* CaAuB (#187), on the lattice of CaIrB: N12 (remark: doubtful) mean Fermi velocity 5.754 10⁵ m/s
* L12 MgAl₃: SCAN (remark: doubtful) mean Fermi velocity 13.29 10⁵ m/s